Simulation summary

r²SCAN+rVV10 run on HfSn2Se6 (C2/m) finished: conduction-band effective mass = 0.89 m_0
DFT (LDA) run on BeZn3Se4 (P-43m), -1.5% uniaxial strain along [001] finished: conduction-band effective mass = 0.12 m_0
r²SCAN+rVV10 run on NaBa4Ta3O12 (Im-3m), [110]–[001] shear strain: +3% (remark: doubtful: the result may have an error that comes from the set-up or the analysis) finished: conduction-band effective mass = 0.81 m_0
DFT (r2SCAN) run on hexagonal WO3 (P6/mmm), +1.12% shear strain between [1-100] and [0001] finished: conduction-band effective mass = 0.28 m_0 [observed: unstrained WO3 (P21/c): electron mass = 0.9 m_e (298 K, approximate value)]
hybrid DFT (HSE06) run on FeSbTe (P21/c) (remark: doubtful) finished: conduction-band effective mass = 0.95 m_0
r²SCAN+D3(BJ) run on C10H8BrN3O2 (P21/m) (remark: doubtful) finished: conduction-band effective mass = 8.69 m_0
GLLB-SC run on MgCd6ZnS8 (P-42m), under an applied pressure of 4 GPa finished: conduction-band effective mass = 0.20 m_0
r²SCAN+D3(BJ) run on Cs2SnCl5Br (I4mm) finished: conduction-band effective mass = 0.57 m_0
BLYP run on ScO2 (C2/m), -2.4% biaxial strain in the (001) plane finished: conduction-band effective mass = 1.45 m_0
TASK run on Sb2TeO6 (Aea2) finished: conduction-band effective mass = 0.48 m_0
MGGAC run on Cs2Ca2PAs (P4mm) finished: conduction-band effective mass = 0.55 m_0
rVV10 run on C3H10Cl2N2O4 (P-1) (remark: doubtful) finished: conduction-band effective mass = 1.32 m_0
DFT (PBEsol) run on BiPTe2S4 (P1), under an applied pressure of 2 GPa (remark: doubtful: the cells may differ in a second way, such as a distortion that only some of them made, so their differences needn't come from the stated change) finished: conduction-band effective mass = 0.63 m_0
DFT (PBEsol) run on CuAlSSe (Pc), ordering with P1 symmetry, 50% of pairs unlike (remark: doubtful: it relaxed to a cell whose proportions differ from the given one's by over 8%) finished: conduction-band effective mass = 0.16 m_0
hybrid DFT (HSE06) run on Cd6S5Te (R3), uniaxially strained by +1% along [1-100], zero transverse strain finished: conduction-band effective mass = 0.16 m_0
DFT (LDA) run on Rb2HfCl4Br2 (C2/m) (remark: doubtful) finished: conduction-band effective mass = 1.00 m_0